{"formula": "manganous phosphate", "sg": "P2_1/c, No. 14", "xc": "derived from the RPA on the spins' coupling (on r²SCAN+U's orbitals)", "absolute RPA energy difference between the ferromagnetic state and the lowest-energy competing magnetic order [meV per magnetic atom]": 9}
{"formula": "MnPO4·H2O", "sg": "C2/c, No. 15", "xc": "derived from the RPA on the spins' coupling (on r²SCAN+U's orbitals)", "absolute RPA energy difference between the ferromagnetic state and the lowest-energy competing magnetic order [meV per magnetic atom]": 14}
{"formula": "FeAs2O6", "sg": "P-31m, No. 162", "xc": "derived from the RPA on the spins' coupling (on r²SCAN+U's orbitals)", "remark": "too small to rank the orders", "absolute RPA energy difference between the ferromagnetic state and the lowest-energy competing magnetic order [meV per magnetic atom]": 3}
{"formula": "ZnCoSi2O6", "sg": "C2/c", "xc": "derived from the RPA on the spins' coupling (on r²SCAN+U's orbitals)", "remark": "too small to rank the orders", "absolute RPA energy difference between the ferromagnetic state and the lowest-energy competing magnetic order [meV per magnetic atom]": 1}